Relaxed structures from a DFT study of a Si vacancy near the interface of HfO2/SiO2 on Si(110)

They can include metastable forms and reference structures, such as a clean host or a free molecule. Learned potentials proposed many of the starting structures, and made any amorphous part.

A periodic cell (H4Hf34O130Si121, charge +1, net moment 1 μB), relaxed in r2SCAN:
289
Lattice="10.8885 0 0 0 11.549 0 -0.6497 0.8591 35.8661" pbc="T T T"
Si 2.429 5.826 0.16
Si 2.571 9.841 0.247
Si 8.047 5.972 0.274
Si 1.208 7.884 0.314
Si 6.742 7.948 0.254
Si 7.934 10.011 0.332
Si 6.788 3.935 0.355
Si 6.526 0.35 0.522
Si 8.128 2.024 0.531
Si 2.613 2.108 0.471
Si 1.135 3.914 0.528
Si 1.259 0.2 0.572
Si 3.96 5.933 2.076
Si 5.337 7.88 2.178
Si 3.918 9.772 2.223
Si 5.388 4.04 2.288
Si 9.369 5.949 2.271
Si 10.759 7.885 2.285
Si 9.365 9.823 2.264
Si 5.213 0.176 2.403
Si 9.469 2.07 2.431
Si 3.965 2.151 2.38
Si 10.727 4.026 2.44
Si 10.798 0.141 2.469
Si 2.632 5.953 4.11
Si 6.678 0.153 4.243
Si 6.699 4.038 4.246
Si 8.044 5.965 4.212
Si 1.229 7.858 4.209
Si 6.655 7.862 4.154
Si 2.605 9.763 4.203
Si 8.034 9.776 4.208
Si 1.286 0.155 4.325
Si 2.58 2.128 4.275
Si 8.023 2.086 4.276
Si 1.244 4.058 4.298
Si 3.961 5.941 6.09
Si 9.4 5.956 6.141
Si 5.322 7.858 6.09
Si 3.978 9.781 6.13
Si 9.406 9.777 6.141
Si 5.319 0.168 6.152
Si 10.765 0.16 6.191
Si 3.973 2.104 6.167
Si 9.408 2.093 6.2
Si 5.332 4.025 6.166
Si 10.758 4.033 6.21
Si -0.099 7.857 6.155
Si 8.028 5.949 8.048
Si 6.659 7.863 8.016
Si 2.614 2.096 8.091
Si 8.057 2.09 8.144
Si 1.25 4.011 8.124
Si 6.688 4.007 8.106
Si 2.634 5.911 8.063
Si 1.287 7.864 8.067
Si 2.636 9.793 8.076
Si 8.023 9.785 8.057
Si 1.272 11.701 8.074
Si 6.677 11.726 8.068
Si 9.458 5.972 9.91
Si 5.269 7.856 9.915
Si 3.939 2.108 10.038
Si -0.141 4.035 10.039
Si 4.005 5.878 10.011
Si -0.103 7.901 9.955
Si 3.967 9.819 10.037
Si 9.374 9.786 9.982
Si -0.123 11.676 9.95
Si 5.327 11.748 9.992
Si 9.46 2.053 10.073
Si 5.423 3.951 10.104
Si 8.077 5.923 11.765
Si 6.676 7.791 11.75
Si 1.188 11.692 11.849
Si 2.433 2.11 11.904
Si 2.618 5.979 11.941
Si 1.284 7.898 11.852
Si 7.976 9.739 11.889
Si 6.725 11.749 11.877
Si 7.01 3.854 11.957
Si 1.183 4.081 12.002
Si 2.593 9.838 11.997
Si 8.384 1.877 12.17
Si 5.21 0.387 13.643
Si 3.892 2.293 13.643
Si 5.435 4.041 13.591
Si 9.232 6.231 13.742
Si 5.368 7.905 13.655
Si -0.091 8.013 13.708
Si 4.08 5.935 13.774
Si 9.288 9.845 13.845
Si 4.16 9.865 13.773
Si -0.049 4.619 13.978
Si 9.425 0.71 14.244
H 5.926 0.71 14.88
O 0.06 1.064 14.892
H 8.402 6.241 14.973
O 6.305 8.101 14.979
O 3.285 2.75 15.139
O 3.46 5.428 15.248
O 0.706 7.801 15.162
O 8.606 9.232 15.227
O 5.62 3.949 15.27
O 8.298 1.027 15.407
O 3.911 9.59 15.387
O 0.3 4.36 15.536
O 0.213 10.229 15.807
Si 4.076 4.013 15.869
Si 7.156 9.067 15.945
Si 0.832 11.707 16.023
O 2.453 11.521 16.122
O 6.65 10.599 16.159
Si 0.69 8.808 16.427
Si 3.214 10.169 16.706
Si 7.51 11.882 16.682
Si -0.078 4.511 17.128
O 2.117 9.042 17.125
O 3.972 3.92 17.45
O 9.438 5.345 17.36
O 7.141 8.355 17.362
O 0.448 0.61 17.506
O 6.511 1.316 17.518
O -0.298 8.348 17.59
O 10.566 3.041 17.72
O 8.674 11.39 17.682
O 1.105 5.262 17.922
O 4.164 10.286 18.017
Si 0.455 1.869 18.495
O 7.046 5.871 18.638
Si 8.636 5.755 18.697
Si 6.472 1.79 19.093
O 1.915 2.272 19.054
O 8.979 7.323 19.162
Hf 6.812 7.945 19.227
Si 10.418 8.108 19.169
O 7.241 3.177 19.269
Hf 3.623 3.72 19.384
Si 1.258 5.634 19.529
O 4.729 8.095 19.561
Si 4.122 9.668 19.555
Hf 9.125 11.187 19.565
O 4.963 2.053 19.736
O -0.272 1.237 19.829
O 2.836 5.646 19.815
O 0.63 7.112 19.779
O 7.68 9.632 19.883
O 7.264 0.656 19.987
O 10.337 9.493 20.008
O 8.971 4.953 20.062
O 2.651 9.885 20.162
O 0.547 4.483 20.399
O 4.987 4.8 20.471
O 5.175 10.334 20.582
Hf 6.96 4.554 20.685
O 6.624 6.734 20.985
Hf 1.578 1.498 21.151
O 2.976 2.989 21.168
Hf 4.408 6.68 21.369
Hf 6.852 10.768 21.576
O 8.958 11.29 21.591
Hf 10.067 4.678 21.899
O 3.139 12.064 21.88
Hf 4.567 2.118 22.021
O 6.364 3.073 22.032
O 3.021 7.992 21.987
O 0.674 11.241 22.017
O 9.496 7.441 22.07
Hf 2.433 10.022 22.167
Hf 9.926 9.432 22.256
O 8.046 5.044 22.49
O 7.725 9.195 22.57
O 5.647 12.015 22.641
O 9.415 2.896 22.669
O 3.39 5.604 22.764
Hf 7.68 7.124 22.812
O 0.978 2.227 22.869
O 0.501 5.567 22.956
O 0.892 8.797 22.963
O 5.551 7.436 23.069
Hf 10.096 0.905 23.266
Hf 1.748 6.997 23.454
O 3.736 2.927 23.736
Hf 7.55 2.945 23.742
O 3.775 10.022 23.755
O 8.219 1.032 23.946
O 9.731 10.497 23.911
O 5.969 4.723 24.425
Hf 4 4.879 24.527
Hf 4.87 8.503 24.626
O 6.282 10.129 24.648
Hf 4.969 11.684 24.593
O 8.314 6.767 24.745
O 6.009 1.912 24.784
Hf 1.9 2.314 24.772
O 3.316 7.125 24.814
O 0.182 1.144 25.027
O 3.132 0.783 25.27
O 2.065 4.303 25.269
O 0.665 6.816 25.352
Hf 8.264 10.543 25.455
O 7.941 3.547 25.637
Hf 7.138 5.465 26.016
O 5.844 7.099 25.994
O 9.733 9.243 26.035
Hf 9.786 7.359 26.122
O 8.86 12.039 26.521
O 3.878 5.431 26.649
O 4.496 9.252 26.613
O 5.292 11.825 26.648
Hf 6.437 2.357 26.737
Hf 1.73 5.689 26.814
O 1.593 2.06 26.897
O 7.369 9.8 27.101
Hf -0.112 12.069 27.067
O 4.393 2.574 27.188
O 8.57 6.154 27.327
Hf 3.254 0.806 27.423
O 6.213 4.296 27.393
O 1.735 10.848 27.387
Hf 4.45 7.347 27.472
O 0.13 4.663 27.57
O 2.441 7.56 27.601
Hf 5.721 10.204 27.935
O -0.117 7.405 27.977
Hf 1.113 9.049 28.266
Hf 4.386 4.187 28.424
O 6.813 1.707 28.535
O -0.428 1.753 28.509
O 2.448 4.568 28.477
O -0.51 10.448 28.484
Hf 1.032 3.05 28.717
Hf 9.764 5.68 28.977
O 4.89 6.064 29.039
O 5.347 8.505 28.954
O 4.3 11.447 29.022
O 2.638 1.844 29.269
O 8.029 11.322 29.63
O 8.25 4.633 29.737
Si 9.481 10.64 29.831
Si 7.311 1.187 29.968
O 0.192 4.358 30.135
O 1.732 8.971 30.076
O 4.684 3.304 30.317
O 9.14 9.178 30.327
Hf 4.111 1.15 30.599
O 8.35 2.203 30.648
O 9.748 6.758 30.641
Hf 5.348 7.214 30.651
O 6.036 0.927 30.921
O -0.493 11.461 30.877
Si 8.175 3.755 31.084
O 7.215 7.507 31.075
Si 8.773 7.897 31.211
O 3.99 8.41 31.384
Si 2.394 8.486 31.49
O 0.426 2.307 31.605
Si 0.057 3.895 31.7
Si 5.192 4.048 31.719
O 4.809 5.591 31.728
O 6.79 3.915 31.893
O 1.809 7.026 31.887
Si -0.219 0.892 32.113
O 9.399 4.092 32.121
O 3.299 11.76 32.119
O 1.124 4.638 32.66
O 1.978 9.498 32.672
O 4.438 3.084 32.816
O 9.013 8.333 32.754
O 9.298 1.123 32.935
Si 2.28 11.017 33.13
O 0.867 11.79 33.103
Si 1.314 6.18 33.16
O -0.15 6.615 33.662
Si 9.606 7.667 34.077
Si 4.378 3.033 34.444
Si 8.987 1.141 34.508
O 2.305 6.388 34.453
O 2.761 10.934 34.693
O 8.168 2.481 34.935
O 2.835 3.036 34.93
O 8.453 6.861 34.879
H 5.181 8.78 34.936
O 8.206 11.314 34.895
O 5.065 1.666 35.001
O 5.135 4.382 34.962
O -0.613 8.817 35.006
O -0.49 1.236 35.253
H -0.466 4.592 35.261

A periodic cell (H4Hf34O130Si121, charge +1, net moment 1 μB), relaxed in r2SCAN:
289
Lattice="10.8885 0 0 0 11.549 0 -0.6497 0.8591 35.8661" pbc="T T T"
Si 2.429 5.801 0.164
Si 2.574 9.816 0.248
Si 8.051 5.945 0.276
Si 1.209 7.859 0.321
Si 6.742 7.918 0.261
Si 7.932 9.983 0.333
Si 6.79 3.909 0.36
Si 6.524 0.324 0.524
Si 8.128 1.997 0.536
Si 2.615 2.08 0.47
Si 1.137 3.886 0.531
Si 1.26 0.171 0.575
Si 3.959 5.9 2.083
Si 5.338 7.845 2.186
Si 3.919 9.739 2.228
Si 5.387 4.006 2.29
Si 9.374 5.916 2.273
Si 10.761 7.853 2.295
Si 9.365 9.791 2.268
Si 5.215 0.142 2.41
Si 9.47 2.035 2.434
Si 3.964 2.116 2.383
Si 10.731 3.991 2.446
Si 10.8 0.108 2.474
Si 2.63 5.914 4.12
Si 6.7 4 4.246
Si 8.049 5.925 4.214
Si 1.229 7.821 4.223
Si 6.657 7.823 4.162
Si 2.606 9.725 4.212
Si 8.035 9.737 4.215
Si 1.286 0.115 4.331
Si 6.678 0.114 4.255
Si 8.025 2.047 4.279
Si 2.582 2.087 4.281
Si 1.245 4.017 4.309
Si 3.96 5.898 6.1
Si 9.402 5.91 6.146
Si 5.322 7.815 6.097
Si 3.977 9.736 6.142
Si 9.41 2.048 6.202
Si 3.975 2.056 6.173
Si 5.331 3.98 6.162
Si 10.765 3.988 6.226
Si -0.098 7.813 6.173
Si 9.405 9.732 6.153
Si 5.322 11.67 6.17
Si 10.766 11.663 6.198
Si 8.025 5.897 8.046
Si 6.654 7.809 8.025
Si 2.62 2.041 8.1
Si 8.054 2.038 8.139
Si 1.258 3.961 8.145
Si 6.685 3.953 8.095
Si 2.641 5.865 8.08
Si 1.29 7.814 8.091
Si 2.638 9.743 8.095
Si 8.019 9.728 8.07
Si 1.274 11.653 8.081
Si 6.673 11.672 8.097
Si 9.458 5.899 9.9
Si 5.269 7.797 9.931
Si 3.998 5.809 10.041
Si -0.099 7.821 9.989
Si 9.404 9.728 9.978
Si -0.123 11.635 9.957
Si 5.329 11.681 10.037
Si 3.925 2.042 10.061
Si 9.463 2.021 10.052
Si 5.403 3.891 10.075
Si -0.118 3.98 10.068
Si 3.956 9.753 10.071
Si 8.1 5.868 11.764
Si 6.701 7.735 11.761
Si 1.19 11.624 11.849
Si 2.377 2.083 11.9
Si 6.981 3.827 11.901
Si 1.318 7.768 11.875
Si 7.978 9.738 11.864
Si 6.723 11.741 11.944
Si 2.613 5.838 11.971
Si 2.561 9.756 12.028
Si 8.351 1.878 12.127
Si 1.07 4.01 12.116
Si 3.855 2.302 13.617
Si 5.441 4.017 13.57
Si 5.386 7.915 13.65
Si 5.167 0.395 13.665
Si 9.269 9.174 13.731
Si 4.112 5.922 13.786
Si 9.248 5.903 13.766
Si 0.013 7.576 13.772
Si 4.15 9.853 13.772
Si 10.56 4.023 14.162
Si 9.548 1.863 14.368
O 0.076 1.053 14.784
H 5.791 0.732 14.948
H 8.312 6.162 14.896
O 6.354 8.221 14.936
O 3.282 2.759 15.128
O 5.649 3.886 15.244
O 8.692 9.139 15.232
O 3.539 5.437 15.28
O 0.74 7.657 15.256
O 8.377 1.407 15.429
O 3.97 9.574 15.4
O 0.409 4.421 15.596
O 0.254 10.187 15.615
Si 4.112 3.994 15.863
Si 7.193 9.174 15.919
Si 0.831 11.681 15.899
O 6.894 10.765 15.987
O 2.459 11.506 16.004
Si 0.69 8.816 16.383
Si 7.625 0.535 16.622
Si 3.214 10.189 16.672
O 2.103 9.082 17.096
Si 0.005 4.513 17.154
O 0.486 0.6 17.391
O 4.024 3.9 17.445
O 9.535 5.378 17.407
O 7.072 8.531 17.357
O 6.53 1.384 17.484
O 10.559 8.493 17.569
O 8.755 11.56 17.64
O -0.302 3.031 17.72
O 1.204 5.212 17.977
O 4.147 10.332 17.994
Si 0.488 1.823 18.429
O 7.078 5.933 18.576
Si 8.665 5.797 18.693
O 1.932 2.247 19.022
Si 6.474 1.833 19.068
O 8.986 7.378 19.131
Si 10.421 8.169 19.138
Hf 6.809 7.973 19.203
O 7.256 3.212 19.263
Hf 3.608 3.744 19.364
O 4.729 8.128 19.534
Si 4.122 9.702 19.531
Hf 9.103 11.21 19.538
Si 1.278 5.677 19.556
O 4.964 2.089 19.711
O 0.643 7.164 19.709
O -0.23 1.179 19.764
O 2.854 5.701 19.87
O 7.685 9.664 19.855
O 7.253 0.683 19.953
O 10.337 9.529 20.011
O 8.958 5.012 20.077
O 2.654 9.906 20.15
O 0.544 4.553 20.434
O 4.991 4.811 20.442
O 5.182 10.368 20.552
Hf 6.958 4.576 20.683
O 6.614 6.756 20.961
Hf 1.574 1.495 21.123
O 2.964 3.001 21.143
Hf 4.392 6.691 21.343
Hf 6.851 10.8 21.556
O 8.958 11.331 21.566
O 3.141 0.528 21.855
Hf 10.055 4.743 21.916
Hf 4.56 2.137 21.998
O 6.36 3.094 22.02
O 3.016 8.009 21.977
O 0.673 11.25 22.011
O 9.495 7.444 22.06
Hf 9.925 9.451 22.236
Hf 2.433 10.037 22.157
O 8.021 5.072 22.499
O 7.726 9.217 22.53
O 5.645 12.039 22.627
O 9.421 2.942 22.666
O 3.4 5.623 22.76
Hf 7.667 7.15 22.801
O 0.981 2.225 22.851
O 0.506 5.592 22.985
O 0.887 8.812 22.956
O 5.553 7.459 23.06
Hf 10.092 0.929 23.252
Hf 1.754 7.023 23.46
O 3.735 2.938 23.717
Hf 7.548 2.976 23.733
O 3.777 10.039 23.743
O 8.219 1.065 23.929
O 9.714 10.517 23.888
O 5.968 4.734 24.421
Hf 4.001 4.888 24.519
Hf 4.873 8.521 24.619
O 6.288 10.146 24.633
Hf 4.974 11.705 24.582
O 8.31 6.801 24.737
O 6.011 1.93 24.779
Hf 1.897 2.321 24.757
O 3.32 7.144 24.813
O 0.178 1.154 25.016
O 3.135 0.797 25.259
O 2.067 4.309 25.262
O 0.668 6.838 25.359
Hf 8.266 10.555 25.449
O 7.945 3.568 25.63
Hf 7.14 5.484 26.009
O 5.844 7.113 25.988
O 9.75 9.271 26.026
Hf 9.787 7.383 26.119
O 8.857 12.053 26.512
O 3.878 5.44 26.642
O 4.497 9.264 26.608
O 5.297 11.834 26.639
Hf 6.443 2.373 26.731
Hf 1.732 5.695 26.808
O 1.593 2.065 26.887
O 7.37 9.8 27.088
Hf -0.111 12.074 27.059
O 4.398 2.582 27.185
O 8.573 6.168 27.318
Hf 3.256 0.815 27.414
O 6.214 4.311 27.385
O 1.735 10.857 27.381
Hf 4.449 7.357 27.466
O 0.132 4.673 27.566
O 2.44 7.565 27.599
Hf 5.725 10.211 27.928
O -0.124 7.422 27.977
Hf 1.114 9.057 28.263
Hf 4.389 4.194 28.419
O 6.818 1.724 28.529
O -0.426 1.756 28.5
O 2.451 4.573 28.471
O -0.511 10.452 28.483
Hf 1.033 3.055 28.708
O 5.349 8.513 28.95
Hf 9.764 5.687 28.97
O 4.89 6.072 29.032
O 4.301 11.453 29.013
O 2.637 1.847 29.262
O 8.031 11.332 29.617
O 8.252 4.638 29.731
Si 9.48 10.644 29.829
Si 7.312 1.196 29.96
O 0.191 4.359 30.129
O 1.729 8.97 30.074
O 4.68 3.307 30.313
O 9.126 9.188 30.333
Hf 4.11 1.152 30.593
O 8.352 2.207 30.648
O 9.749 6.765 30.634
Hf 5.347 7.217 30.648
O 6.035 0.931 30.911
O -0.491 11.46 30.877
Si 8.175 3.761 31.079
O 7.214 7.505 31.076
Si 8.771 7.899 31.211
O 3.987 8.41 31.381
Si 2.391 8.485 31.488
O 0.419 2.307 31.604
Si 0.056 3.895 31.694
Si 5.19 4.048 31.716
O 4.806 5.592 31.723
O 6.789 3.919 31.887
O 1.808 7.026 31.892
Si -0.218 0.891 32.113
O 9.399 4.099 32.117
O 3.303 11.759 32.117
O 1.127 4.633 32.653
O 1.975 9.499 32.667
O 4.442 3.077 32.814
O 9.017 8.323 32.757
O 9.299 1.111 32.938
Si 2.283 11.016 33.129
O 0.872 11.795 33.102
Si 1.316 6.172 33.16
O -0.149 6.601 33.666
Si 9.604 7.651 34.08
Si 4.381 3.014 34.442
Si 8.985 1.115 34.51
O 2.306 6.372 34.456
O 2.761 10.921 34.693
O 8.169 2.455 34.94
O 2.838 3.013 34.929
O 8.449 6.841 34.876
H 5.18 8.746 34.944
O 8.201 11.288 34.893
O 5.066 1.646 35.002
O 5.138 4.361 34.964
O -0.617 8.795 35.018
O -0.495 1.2 35.261
H -0.466 4.566 35.266

A periodic cell (H4Hf34O130Si121, charge +1, net moment 1 μB), relaxed in r2SCAN:
289
Lattice="10.8885 0 0 0 11.549 0 -0.6497 0.8591 35.8661" pbc="T T T"
Si 2.394 5.835 0.174
Si 2.541 9.851 0.247
Si 6.755 3.947 0.346
Si 8.016 5.985 0.255
Si 1.179 7.895 0.318
Si 6.701 7.957 0.259
Si 7.896 10.019 0.338
Si 6.491 0.36 0.523
Si 8.095 2.034 0.524
Si 2.578 2.119 0.462
Si 1.098 3.925 0.542
Si 1.227 0.208 0.571
Si 3.917 5.946 2.094
Si 5.295 7.891 2.185
Si 3.879 9.786 2.226
Si 5.348 4.052 2.279
Si 9.332 5.962 2.256
Si 10.722 7.897 2.284
Si 9.325 9.834 2.269
Si 5.17 0.192 2.399
Si 9.431 2.084 2.427
Si 3.922 2.166 2.374
Si 10.76 0.153 2.469
Si 10.691 4.04 2.457
Si 2.585 5.97 4.135
Si 6.633 0.17 4.234
Si 6.651 4.056 4.237
Si 7.999 5.978 4.189
Si 1.181 7.877 4.216
Si 6.607 7.875 4.162
Si 2.561 9.778 4.205
Si 7.985 9.79 4.209
Si 1.24 0.17 4.33
Si 2.534 2.143 4.27
Si 7.979 2.103 4.267
Si 1.2 4.074 4.327
Si 5.271 0.185 6.137
Si 3.9 5.959 6.128
Si 9.348 5.973 6.114
Si 5.274 7.868 6.105
Si 3.931 9.796 6.135
Si 9.343 9.796 6.149
Si 10.713 0.175 6.195
Si 3.928 2.124 6.158
Si 9.36 2.116 6.193
Si 5.282 4.048 6.157
Si 10.71 4.055 6.243
Si 10.728 7.876 6.154
Si 7.996 5.965 8.022
Si 6.601 7.872 8.04
Si 6.618 0.207 8.054
Si 2.555 2.125 8.07
Si 7.999 2.12 8.121
Si 6.631 4.043 8.093
Si 2.565 5.941 8.116
Si 1.212 7.885 8.069
Si 2.571 9.795 8.07
Si 7.96 9.801 8.074
Si 1.225 11.726 8.079
Si 1.186 4.033 8.187
Si 9.435 5.974 9.868
Si 5.2 11.757 9.923
Si 3.851 2.171 10.029
Si 5.232 7.844 9.966
Si -0.142 7.917 9.983
Si 3.906 9.82 10.025
Si 9.328 9.815 9.989
Si -0.176 11.703 9.951
Si 9.381 2.071 10.053
Si 5.329 4.02 10.067
Si 3.877 5.904 10.112
Si -0.16 4.002 10.159
Si 8.146 5.949 11.773
Si 6.73 7.844 11.757
Si 1.151 11.775 11.844
Si 6.538 11.773 11.801
Si 2.336 2.239 11.881
Si 6.917 3.972 11.869
Si 1.268 7.969 11.878
Si 7.932 9.845 11.895
Si 8.095 1.933 12.015
Si 2.582 9.898 12.001
Si 2.493 5.966 12.105
Si 0.7 4.285 12.44
Si 9.787 5.909 13.397
Si 5.076 0.485 13.601
Si 3.827 2.493 13.61
Si 5.44 4.176 13.578
Si 5.435 7.996 13.653
Si -0.129 8.059 13.718
Si 4.141 9.92 13.799
Si 9.303 10.053 13.822
Si 4.079 6.06 13.858
Si 9.121 1.127 14.066
Si 0.144 2.647 14.444
H 9.245 5.295 14.636
H 5.821 0.897 14.803
O 1.239 1.461 14.826
O 6.451 8.234 14.91
O 3.348 2.942 15.142
O 5.715 4.032 15.237
O 0.659 7.979 15.185
O 8.696 9.497 15.264
O 8.136 1.254 15.393
O 3.608 5.583 15.393
O 3.916 9.561 15.403
O 0.655 10.515 15.588
O 0.079 3.723 15.689
Si 4.208 4.126 15.922
Si 7.225 9.217 15.928
Si 1.353 11.924 16.018
O 6.635 10.724 16.11
Si 0.767 9.075 16.364
O 2.866 11.617 16.503
Si 7.473 0.463 16.676
Si 3.401 10.105 16.827
Si -0.199 4.285 17.185
O 2.165 9.104 17.176
O 0.507 0.867 17.273
O 9.407 5.275 17.307
O 7.16 8.485 17.336
O 4.136 3.913 17.49
O 10.542 8.836 17.508
O 6.439 1.358 17.556
O 8.667 11.537 17.656
O 1.072 5.079 17.805
O 10.34 3.03 18.134
O 4.394 10.082 18.099
Si 0.444 1.839 18.537
Si 8.651 5.767 18.642
O 7.059 5.914 18.576
O 9.049 7.354 18.981
Si 10.45 8.213 18.998
Si 6.463 1.784 19.137
O 1.897 2.298 19.083
Hf 6.833 7.929 19.175
O 7.257 3.16 19.304
Si 1.269 5.663 19.346
Hf 3.617 3.732 19.394
O 0.735 7.199 19.385
Hf 9.082 11.135 19.536
O 4.763 7.981 19.618
Si 4.192 9.556 19.648
O 2.842 5.621 19.66
O -0.15 0.988 19.796
O 4.968 2.045 19.793
O 7.691 9.608 19.881
O 7.236 0.615 20.007
O 8.943 5.024 20.049
O 10.337 9.462 20.027
O 2.707 9.856 20.168
O 0.527 4.697 20.385
O 4.995 4.808 20.503
Hf 6.982 4.55 20.692
O 5.215 10.173 20.736
O 6.697 6.734 20.976
Hf 1.638 1.423 21.147
O 2.985 2.969 21.183
Hf 4.502 6.678 21.42
Hf 6.901 10.741 21.639
O 9.001 11.27 21.568
Hf 10.094 4.811 21.898
O 3.204 12.025 21.872
Hf 4.601 2.117 22.017
O 6.396 3.071 22.041
O 9.577 7.319 22.048
O 3.076 7.968 22.003
O 0.734 11.178 22.039
Hf 9.994 9.388 22.232
Hf 2.49 9.989 22.187
O 8.045 5.028 22.512
O 9.487 2.948 22.642
O 7.841 9.145 22.559
O 5.688 12.02 22.64
O 3.443 5.589 22.79
Hf 7.736 7.098 22.81
O 1.034 2.153 22.863
O 0.579 5.518 23.026
O 0.936 8.747 22.966
O 5.619 7.429 23.08
Hf 10.139 0.897 23.24
Hf 1.81 6.966 23.48
O 3.767 2.909 23.75
Hf 7.621 2.967 23.718
O 3.815 10.01 23.781
O 8.267 1.047 23.901
O 9.77 10.483 23.88
O 6.008 4.723 24.434
Hf 4.041 4.843 24.544
Hf 4.921 8.499 24.643
O 6.347 10.131 24.589
Hf 5.016 11.691 24.593
O 6.062 1.909 24.777
Hf 1.927 2.296 24.771
O 8.369 6.766 24.75
O 3.375 7.126 24.836
O 0.2 1.134 25.024
O 3.17 0.77 25.272
O 2.101 4.284 25.291
O 0.714 6.811 25.378
Hf 8.32 10.523 25.435
O 7.99 3.546 25.631
Hf 7.185 5.46 26.017
O 5.893 7.093 26.006
O 9.809 9.251 26.035
Hf 9.834 7.361 26.134
O 8.878 12.027 26.508
O 4.554 9.251 26.613
O 5.35 11.808 26.642
Hf 6.486 2.352 26.723
O 3.915 5.421 26.66
Hf 1.769 5.673 26.829
O 1.62 2.037 26.897
O 7.406 9.751 27.057
Hf -0.084 12.056 27.06
O 4.429 2.559 27.179
O 8.611 6.151 27.333
Hf 3.29 0.789 27.419
O 6.252 4.287 27.384
O 1.761 10.838 27.39
Hf 4.489 7.341 27.475
O 0.164 4.653 27.582
O 2.48 7.554 27.619
Hf 5.789 10.195 27.938
O -0.085 7.397 27.993
Hf 1.141 9.041 28.271
Hf 4.427 4.17 28.416
O -0.406 1.74 28.5
O 6.821 1.722 28.54
O 2.486 4.542 28.484
O -0.491 10.438 28.485
Hf 1.058 3.033 28.715
Hf 9.791 5.665 28.983
O 4.926 6.052 29.037
O 5.39 8.5 28.958
O 4.335 11.43 29.015
O 2.656 1.814 29.266
O 8.018 11.31 29.586
O 8.272 4.618 29.736
Si 9.471 10.623 29.811
Si 7.316 1.179 29.962
O 0.213 4.333 30.144
O 1.733 8.965 30.091
O 4.695 3.282 30.313
O 9.101 9.16 30.288
Hf 4.122 1.127 30.595
O 8.364 2.183 30.647
O 9.767 6.752 30.642
Hf 5.361 7.199 30.653
O 6.05 0.909 30.924
O -0.529 11.441 30.882
Si 8.183 3.738 31.081
O 7.227 7.469 31.098
Si 8.779 7.885 31.201
O 3.992 8.386 31.381
Si 2.398 8.47 31.5
O 0.419 2.284 31.624
Si 0.061 3.874 31.709
Si 5.195 4.031 31.713
O 4.815 5.574 31.722
O 6.794 3.893 31.886
O 1.803 7.015 31.903
Si -0.242 0.871 32.117
O 9.401 4.078 32.123
O 3.286 11.756 32.119
O 1.113 4.628 32.679
O 9.038 8.353 32.733
O 1.996 9.48 32.688
O 4.428 3.077 32.811
O 9.275 1.108 32.937
Si 2.271 11.009 33.132
O 0.842 11.755 33.101
Si 1.296 6.173 33.173
O -0.17 6.61 33.673
Si 9.59 7.677 34.068
Si 4.348 3.037 34.438
Si 8.956 1.14 34.507
O 2.28 6.387 34.473
O 2.742 10.944 34.7
O 8.136 2.481 34.93
O 2.804 3.044 34.922
O 8.41 6.889 34.851
H 5.138 8.794 34.943
O 8.172 11.317 34.902
O 5.031 1.671 35.002
O 5.103 4.388 34.955
O 10.252 8.822 35.007
O -0.521 1.24 35.251
H -0.518 4.611 35.287
